Relaxed structures from a DFT study of interstitial H in amorphous In-Ga-Zn oxide (In:Ga:Zn = 2:2:1)

They can include metastable forms and reference structures, such as a clean host or a free molecule. Learned potentials proposed many of the starting structures, and made any amorphous part.

A periodic cell (Ga28HIn28O98Zn14, charge +1), relaxed in r2SCAN:
169
Lattice="13.0712 0 0 0 13.0712 0 0 0 13.0712" pbc="T T T"
O 12.748 6.309 0.057
O 1.279 3.882 0.167
O 7.391 12.64 0.202
Ga 1.476 5.751 0.398
O 7.749 7.218 0.423
Ga 11.128 10.406 0.36
O 1.492 11.944 0.351
Ga 7.349 5.415 0.495
O 8.772 4.207 0.603
In 10.796 5.156 0.601
O 3.374 5.443 0.685
O 7.183 10.074 0.797
In 11.007 0.936 0.912
O 12.49 9.348 1.03
O 10.258 11.899 1.028
O 11.621 3.296 1.077
In 6.133 8.361 1.135
Ga 1.068 10.346 1.154
O 6.534 1.945 1.269
O 4.434 9.95 1.28
O 4.35 13.066 1.348
O 3.95 3.029 1.392
In 5.825 11.583 1.357
Ga 4.889 1.632 2.023
Zn 4.581 4.798 2.066
O 6.51 5.149 2.122
In 12.621 7.586 2.073
O 1.166 6.319 2.214
O 10.861 6.504 2.24
O 9.427 1.295 2.294
In 8.153 2.881 2.282
In 8.785 12.357 2.459
O 2.046 9.601 2.581
O 12.207 1.095 2.651
In 12.754 3.107 2.725
O 0.088 11.287 2.663
O 5.203 8.066 2.939
Ga 3.869 9.459 3.05
O 6.872 12.074 3.101
O 1.547 3.594 3.334
Ga 0.268 12.92 3.386
Ga 1.967 5.397 3.57
O 9.362 4.466 3.722
O 3.764 5.433 3.686
O 1.956 0.487 3.776
O 4.479 1.556 3.817
Ga 10.011 6.242 3.815
Ga 0.842 10.107 3.916
O 7.027 3.058 4.036
O 12.773 8.673 4.038
O 4.572 11.056 4.003
In 7.232 5.13 4.141
O 9.975 12.154 4.128
Zn 3.729 12.797 4.079
Zn 2.694 2.31 4.152
O 8.372 6.959 4.252
Zn 10.898 0.755 4.399
O 11.983 3.611 4.592
In 4.522 7.068 4.712
O 3.346 8.746 4.746
Ga 6.335 11.445 4.859
O 12.597 0.118 5.088
Zn 6.038 1.805 5.083
Ga 10.226 3.587 5.168
O 1.29 5.641 5.229
O 11.082 6.783 5.195
O 7.745 10.295 5.243
O 1.437 11.047 5.309
O 9.729 1.872 5.427
O 5.848 5.64 5.523
Ga 11.791 8.468 5.556
O 6.357 0.022 5.748
Zn 0.468 3.794 5.727
In 8.486 8.312 5.844
O 10.289 9.442 5.912
In 3.384 10.488 5.939
In 9.415 11.364 5.904
In 1.357 0.132 6.011
O 1.929 2.392 6.068
O 3.411 12.714 6.167
O 6.516 8.074 6.513
O 9.922 4.594 6.67
O 5.401 10.797 6.699
O 4.944 2.295 6.781
O 3.969 6.973 6.954
In 2.011 5.913 7.081
In 11.316 6.103 7.187
Ga 5.782 6.515 7.184
O 12.491 7.931 7.246
Ga 3.21 2.649 7.436
O 0 4.826 7.354
In 9.511 1.578 7.491
In 5.089 12.969 7.479
O 9.332 12.555 7.559
Zn 6.063 3.546 7.7
O 9.173 7.187 7.748
Ga 6.281 9.526 7.65
O 2.556 9.944 7.724
O 11.577 2.039 7.85
O 7.935 2.929 7.85
O 0.891 13.04 8.032
O 2.888 4.321 8.135
O 8.023 9.895 8.185
O 6.571 5.364 8.29
In 8.7 5.002 8.392
In 3.386 8.342 8.639
Ga 12.515 0.766 8.791
O 3.29 1.604 8.94
In 12.293 3.729 8.938
O 1.994 6.841 8.921
Ga 12.507 8.774 8.899
O 5.405 8.575 9.008
Ga 9.065 8.566 9.031
In 2.037 11.532 9.002
Zn 8.143 11.742 8.973
O 4.113 11.97 9.128
O 6.593 13.014 9.087
O 10.911 5.368 9.152
O 10.74 9.261 9.325
O 0.263 10.322 9.383
Zn 7.294 1.731 9.482
O 5.765 3.081 9.626
O 9.316 1.669 9.709
O 0.112 2.09 10.015
H 1.557 9.632 10.009
O 11.655 12.808 9.988
In 2.315 5.105 10.073
Zn 1.875 1.351 10.167
Zn 11.391 10.865 10.223
O 8.306 4.648 10.417
O 2.41 9.217 10.394
Zn 4.318 2.203 10.54
O 0.35 4.655 10.508
O 12.864 7.837 10.515
Ga 5.346 12.038 10.502
O 8.141 8.215 10.63
O 9.292 11.744 10.621
Ga 10.073 0.331 10.722
Ga 6.577 4.16 10.848
Zn 6.236 8.831 10.752
O 6.664 10.752 10.761
O 1.652 12.598 10.83
In 11.861 6.074 11.017
O 3.739 4.185 11.275
In 9.312 3.153 11.514
Ga 1.333 8.11 11.493
O 5.217 0.601 11.557
O 7.306 2.481 11.623
O 11.165 4.04 11.662
O 2.219 6.534 11.785
O 4.217 11.221 11.94
O 2.769 1.811 11.977
O 12.104 11.114 12.04
In 12.908 2.953 12.078
Ga 0.27 12.451 12.064
O 6.087 5.257 12.22
O 10.179 6.519 12.183
Ga 9.002 7.862 12.243
O 4.952 8.183 12.24
In 8.191 10.977 12.238
O 9.892 1.276 12.277
Zn 4.302 6.215 12.261
Ga 3.708 9.605 12.62
In 3.205 12.925 12.626
O 12.719 0.977 12.722
Ga 6.665 1.133 12.668
O 9.707 9.513 12.664
Ga 3.07 3.473 12.919
O 1.938 9.114 12.959

A periodic cell (Ga28HIn28O98Zn14, charge +1), relaxed in HSE06:
169
Lattice="13.0712 0 0 0 13.0712 0 0 0 13.0712" pbc="T T T"
O 1.272 3.881 0.129
O 12.737 6.303 0.054
O 7.394 12.631 0.187
Ga 1.46 5.744 0.386
O 7.741 7.223 0.421
Ga 11.126 10.414 0.362
O 1.505 11.946 0.358
Ga 7.341 5.423 0.509
O 8.76 4.221 0.646
In 10.782 5.157 0.606
O 3.351 5.439 0.671
O 7.17 10.071 0.777
In 11.011 0.93 0.924
O 12.492 9.355 1.036
O 11.624 3.313 1.095
In 6.132 8.369 1.122
O 10.295 11.902 1.077
Ga 1.077 10.344 1.154
O 6.53 1.933 1.269
O 4.442 9.995 1.274
O 4.382 13.067 1.325
O 3.954 3.036 1.369
In 5.86 11.594 1.373
Ga 4.878 1.639 2.007
Zn 4.556 4.808 2.058
O 6.48 5.187 2.122
In 12.611 7.588 2.057
O 1.142 6.317 2.205
O 10.87 6.499 2.245
O 9.419 1.288 2.277
In 8.145 2.859 2.274
In 8.832 12.351 2.495
O 2.057 9.598 2.573
O 12.202 1.089 2.667
O 0.113 11.287 2.668
In 12.719 3.098 2.752
O 5.185 8.08 2.904
Ga 3.881 9.489 3.039
O 6.925 12.036 3.1
O 1.517 3.589 3.321
Ga 0.274 12.916 3.391
Ga 1.93 5.389 3.562
O 9.367 4.48 3.749
O 3.722 5.448 3.665
O 1.958 0.478 3.785
O 4.467 1.571 3.797
Ga 10.025 6.245 3.824
Ga 0.854 10.097 3.911
O 7.039 3.073 4.022
O 12.773 8.675 4.037
O 4.593 11.069 3.999
Zn 2.665 2.305 4.149
In 7.244 5.144 4.105
Zn 3.741 12.811 4.105
O 9.984 12.163 4.172
O 8.391 6.967 4.253
Zn 10.921 0.751 4.458
O 11.973 3.595 4.613
In 4.494 7.073 4.661
O 3.371 8.769 4.737
Ga 6.348 11.439 4.855
O 12.623 0.105 5.097
Zn 6.018 1.824 5.072
Ga 10.217 3.598 5.191
O 1.299 5.621 5.239
O 11.094 6.772 5.206
O 7.752 10.296 5.268
O 1.456 11.037 5.3
O 5.848 5.691 5.445
O 9.745 1.88 5.456
Ga 11.793 8.457 5.554
O 6.326 0.023 5.721
Zn 0.46 3.79 5.744
In 8.492 8.303 5.845
O 10.287 9.428 5.9
In 3.392 10.488 5.941
In 9.423 11.342 5.92
In 1.367 0.112 6.022
O 1.927 2.381 6.074
O 3.413 12.706 6.171
O 6.547 8.072 6.535
O 9.922 4.606 6.69
O 5.405 10.787 6.7
O 4.938 2.302 6.787
O 3.973 6.969 6.925
In 2.034 5.894 7.075
Ga 5.783 6.507 7.126
In 11.318 6.102 7.202
O 12.472 7.931 7.251
Ga 3.204 2.644 7.441
O 13.067 4.827 7.364
In 9.521 1.57 7.508
O 9.33 12.556 7.545
In 5.102 12.939 7.463
Zn 6.075 3.526 7.719
Ga 6.287 9.52 7.656
O 2.579 9.96 7.73
O 9.179 7.191 7.762
O 11.572 2.045 7.881
O 7.951 2.913 7.857
O 0.887 13.034 8.034
O 2.877 4.315 8.136
O 6.586 5.357 8.217
O 8.018 9.896 8.207
In 8.695 5.004 8.388
In 3.386 8.339 8.614
Ga 12.524 0.773 8.802
In 12.296 3.736 8.942
O 2.025 6.826 8.9
Ga 12.492 8.764 8.902
O 3.26 1.633 8.96
O 5.386 8.587 9.005
Ga 9.066 8.568 9.04
In 2.034 11.534 9.012
Zn 8.152 11.748 8.97
O 4.1 12.005 9.118
O 6.588 13.006 9.065
O 10.919 5.365 9.161
O 10.739 9.264 9.338
O 0.26 10.311 9.358
Zn 7.293 1.719 9.477
O 5.785 3.083 9.649
O 9.306 1.652 9.724
O 0.099 2.097 10.032
H 1.55 9.605 9.962
O 11.63 12.807 9.96
In 2.296 5.105 10.07
Zn 1.865 1.356 10.2
Zn 11.436 10.869 10.212
O 8.313 4.628 10.403
O 2.391 9.201 10.356
Zn 4.319 2.203 10.531
O 0.337 4.66 10.503
O 12.868 7.824 10.508
Ga 5.332 12.04 10.491
O 8.146 8.224 10.644
O 9.268 11.752 10.635
Ga 10.072 0.317 10.732
Zn 6.229 8.825 10.743
O 6.636 10.75 10.771
O 1.628 12.596 10.829
Ga 6.6 4.14 10.879
In 11.857 6.074 11.026
O 3.716 4.189 11.265
O 5.234 0.597 11.545
In 9.326 3.133 11.485
Ga 1.341 8.114 11.478
O 7.327 2.482 11.652
O 11.154 4.043 11.684
O 2.207 6.536 11.778
O 4.173 11.223 11.898
O 2.792 1.794 11.987
O 12.098 11.137 12.048
In 12.881 2.952 12.092
Ga 0.279 12.458 12.091
O 6.093 5.253 12.223
O 10.184 6.529 12.195
In 8.165 10.966 12.222
O 9.936 1.286 12.273
Zn 4.293 6.207 12.257
Ga 9.004 7.869 12.256
O 4.946 8.188 12.257
Ga 3.717 9.62 12.631
In 3.215 12.918 12.632
O 12.724 0.983 12.742
Ga 6.665 1.122 12.669
O 9.694 9.526 12.686
Ga 3.06 3.473 12.906
O 1.943 9.133 12.935
